Computed values

compound  space group  functional  result
BeCuP  F4̄3m  PBEsol+D3(BJ)  electron effective mass m* 0.43 m0
La₆P₄SeS  C2/m  DFT-PBEsol  density of states N(E) averaged over approximately EF ± 0.4 eV 0.311 states/eV per atom; G_Hill 45.21 GPa; isotropic Young's modulus in the Voigt–Reuss–Hill (VRH) scheme 114.0 GPa; highest Γ-point phonon frequency of the simulation cell 272.1 1/cm; E_mix (ref. La₃P₂S and La₃P₂Se, both P3̄m1) 2.671 meV/atom; polycrystalline Poisson's ratio ν (Hill average) 0.261